Calculated properties

HSE06 ΔSCF on r²SCAN+rVV10 geometries gives a surface Si atom (bonded to 4 O, and to N of the adsorbate; 1.5 Å below the adsorbate-free surface's top heavy atom) beside intact adsorbed NEt3 on dried amorphous SiO2 surface with strained, exposed Si and a free OH density of 1.4 nm⁻² (0.69 nm⁻² coverage) (remark: its lab check passed, but had no case like this; one small patch, and a learned potential made the glass; the surface is metastable, as it has a lower form) an EB(Si 2p3/2) (adsorbate-free surface E_vac = 0, calibrated to one experimental line) of 109.13 eV and a ΔEB(Si 2p3/2) relative to the substrate line of 0.28 eV.